Calculations on CsHf$_3$Bi$_4$Te (P6/mmm, No. 191) with DFT-r2SCAN yield a bulk modulus K of 26 GPa. Calculations on Ba$_2$CuO$_3$ (Immm, No. 71) with r2SCAN+U yield a bulk modulus K of 91 GPa. With DFT-r2SCAN, we obtain for gamma-TeO2 (P212121) a bulk modulus K of 28 GPa. As measured, TeO2 (paratellurite, P41212) has a bulk modulus of 44.4 GPa (powder, isothermal, diamond anvil cell XRD). Calculations on ScMo$_2$C$_2$H (Imm2, No. 44) with DFT-r2SCAN yield a bulk modulus K of 170 GPa. Calculations on RbZn$_2$Sb$_2$ (I4/mmm, No. 139) with DFT-r2SCAN yield a bulk modulus K of 28 GPa. Calculations on Se$_5$S (C2, No. 5) with r2SCAN+D4 yield a bulk modulus K of 18 GPa. Calculations on GdAuTi2O6 (Pmc21) with DFT-r2SCAN yield a bulk modulus K of 152 GPa. With DFT-r2SCAN, we obtain for CuPS (Pnma, No. 62) a bulk modulus K of 88 GPa. With r2SCAN+rVV10, we obtain for AgCuGa$_2$Te$_2$Se$_2$ (C2, No. 5) a bulk modulus K of 59 GPa. With r2SCAN+rVV10, we obtain for Mg6(NO3)(OH)7F4 (P21) a bulk modulus K of 46 GPa. Calculations on kyanite (Al$_2$SiO$_5$) with DFT-r2SCAN yield a bulk modulus K of 192 GPa. When Al2SiO5 (P-1) is measured, the bulk modulus is 193 GPa (kyanite, isothermal, K' fixed at 4). Calculations on Y$_3$O$_4$I (P4/mmm, No. 123) with DFT-r2SCAN yield a bulk modulus K of 68 GPa. Calculations on Pd2Si (P-62m) with DFT-PBEsol yield a bulk modulus K of 204 GPa. With r2SCAN+U, we obtain for CoHg$_{2}$MoO$_{6}$ (P$\bar{1}$) a bulk modulus K of 33 GPa. Calculations on Cu$_3$Ag$_3$PbSn$_3$Si$_6$P$_{12}$ (R3m, No. 160) with DFT-r2SCAN yield a bulk modulus K of 71 GPa. Calculations on BiTa$_7$O$_{19}$ (P$\bar{6}$c2, No. 188) with DFT-r2SCAN yield a bulk modulus K of 200 GPa. Calculations on Rb$_4$CaO$_3$ (Cc, No. 9) with DFT-r2SCAN yield a bulk modulus K of 34 GPa. With DFT-r2SCAN, we obtain for BaCaFeN$_2$ (C2/m, No. 12) a bulk modulus K of 57 GPa. Calculations on CeVO3 (Pnma) with r2SCAN+U yield a bulk modulus K of 181 GPa. Calculations on Rb$_2$AgI (P4/mmm, No. 123) with r2SCAN+rVV10 yield a bulk modulus K of 11 GPa. Calculations on La2B8O15 (P2/c) with DFT-r2SCAN yield a bulk modulus K of 189 GPa. Calculations on W2SeS3 (P63/mmc) with r2SCAN+D4 yield a bulk modulus K of 55 GPa. Calculations on Be$_2$SiC$_2$ (P$\bar{4}$m2, No. 115) with DFT-r2SCAN yield a bulk modulus K of 218 GPa. With DFT-r2SCAN, we obtain for MgSi$_8$C$_8$ (R$\bar{3}$m, No. 166) a bulk modulus K of 205 GPa.